CH₂CHCHCH₂ adsorbed on Ir(100), supercell area of 1.19 nm² by optB88-vdW//rev-vdW-DF2 (remark: a forced packing, past saturation) -> adsorption energy per adsorbate averaged over the adlayer, 4.2 per square nanometre, negative if bound -1.87 eV
adlayer of NO on the Al termination of Ni₂Al₃(10-11), supercell area of 1.21 nm² by optB88-vdW//rev-vdW-DF2 (remark: not checked against measurements; the surface itself rearranges; at best metastable in rev-vdW-DF2) -> adsorption energy per adsorbate averaged over the adlayer, 5.8 per square nanometre, negative if bound -3.99 eV
CO adsorbed on Si/Ti-terminated Ti₅Si₃(0001), supercell area of 1.44 nm² by RPBE//rev-vdW-DF2 (remark: not checked against measurements; the surface itself rearranges; at best metastable in rev-vdW-DF2) -> adsorption energy per adsorbate averaged over the adlayer, 15.3 per square nanometre, negative if bound -0.21 eV
CH₃ adsorbed on Al/Ru-terminated RuAl(110), supercell area of 1.01 nm² by rev-vdW-DF2 (remark: not checked against measurements) -> adsorption energy per adsorbate averaged over the adlayer, 10.9 per square nanometre, negative if bound -1.63 eV, adsorption energy per adsorbate averaged over the adlayer, 11.8 per square nanometre, negative if bound -1.46 eV
an adlayer of CO on Al/Cu-terminated θ-CuAl2(101), 1.41 nm² cell by RPBE//rev-vdW-DF2 (remark: not checked against measurements; the surface itself rearranges; at best metastable in rev-vdW-DF2) -> adsorption energy per adsorbate averaged over the adlayer, 14.9 per square nanometre, negative if bound 0.04 eV